Calculations on the reaction Si-O + NH3 → Si-NH2 + H-O of one molecule with one Si-O bond in SiO2 (amorphous, ordinary density, from bond switching) (arithmetic mean across 3 typical bonds) with rev-vdW-DF2 on r2SCAN+rVV10 geometries (remark: barely checked against measurements; the glass is a bond-switching model; probably about 0.2 eV too low, to judge by coupled cluster on molecules; at some sites the attacked bond doesn't fully break; at some sites it includes the molecule's move from another atom, where it may react more easily) yield an activation energy relative to the molecule's lowest-energy state next to the bond of 1.90 eV.
Calculations on the reaction SiMe2(nOct)(NMe2) → SiMe2(nOct)* + NMe2* (SiMe2(nOct)(NMe2) = (dimethylamino)dimethyl(octyl)silane) on clean (111) facet of Cu (surface cell area 1.48 nm²) with rev-vdW-DF2//r2SCAN+rVV10 (remark: r2SCAN+rVV10 missed its lab check on barriers; crowded by its periodic images) yield an activation energy E_a referenced to the adsorbed state of 1.88 eV and a TS energy relative to separated reactants of 0.51 eV.
Calculations on the reaction MoO2Cl2 → MoO2Cl2* (between the inhibitors) at a full inhibitor layer of pivalic acid (bound by tBuCOOH → C5H9O2* + ½ H2; 3.9 per nm²), less one molecule per cell, on clean TiN (100) facet (surface cell area 1.78 nm²) with optB88-vdW//r2SCAN+rVV10 (remark: not checked against measurements; the adsorbed precursor is ionized, so this holds only at about one per cell; the top may be a constrained point on the way into the layer) yield an activation energy E_a referenced to the adsorbed state of 0.46 eV.
With r2SCAN+rVV10, we obtain for the reaction O-H* + Hf(NO3)4 → O-Hf(NO3)3* + HNO3 on amorphous Al2O3 surface with an OH density of 7.2 nm⁻² (surface cell area 1.11 nm²) (remark: this method missed its lab check on barriers; includes a surface proton's move; one patch of a glass that a learned potential made; other bonds change too; the slab has a lower form) an activation energy E_a referenced to the adsorbed state of 1.10 eV.
Calculations on the reaction Hf(NMe2)4 → HfC6H18N3* + C2H6N(H)* (in which the surface's O-H bond parts, with what it took from the surface in brackets; Hf(NMe2)4 = tetrakis(dimethylamido)hafnium) on hydroxylated m-HfO2(-111) (2.3 terminal OH/nm², 2.3 bridging OH/nm²) (surface cell area 1.31 nm²) with rev-vdW-DF2//r2SCAN+rVV10 (remark: r2SCAN+rVV10 missed its lab check on barriers) yield an activation energy E_a referenced to the adsorbed state of 0.95 eV and a TS energy relative to separated reactants of -1.45 eV.
With HSE06-D3(BJ)//r2SCAN+rVV10 with a ωB97M-V cluster correction, we obtain for the reaction Si2H6(g) → Si2H5* + H* (dissociative adsorption) at the two atoms of one dimer (bare Si and bare Si) on Si(001)-(2×1):Cl surface, apart from the reacting sites (2.36 nm² supercell) (remark: r2SCAN+rVV10 missed its lab check on barriers) an E_a (relative to the adsorbed state) of 0.35 eV, a transition state energy with respect to the isolated reactants of -0.44 eV and a reverse reaction barrier of 2.08 eV.
Calculations on the reaction AsH3(g) → AsH2* + H* (dissociative adsorption; AsH2 goes to the Ge atom and H to the Sn atom) at neighbouring atoms of two dimers in one row (bare Ge and bare Sn) on clean Ge(001) 2×1 (2.56 nm² supercell) with HSE06-D3(BJ)//r2SCAN+rVV10 (remark: r2SCAN+rVV10 missed its lab check on barriers; the adsorbed state is at another site) yield an E_a (relative to the adsorbed state) of 0.76 eV.
Calculations on the reaction GaCl3(g) + H* → GaCl2* + HCl(g) (exchange with a surface group; the molecule's Cl atom bonds to the surface group's H atom, and the rest of the molecule stays on the surface) at a surface Ga atom on H-terminated GaN(0001) (0.75 ML H coverage, 1.05 nm² surface cell) with ωB97M-V//r2SCAN+rVV10 (remark: not checked against measurements; a lower path may exist) yield an E_a (relative to the adsorbed state) of 1.92 eV, a transition state energy with respect to the isolated reactants of 0.28 eV and a barrier for the back reaction of the adsorbed products of 1.41 eV.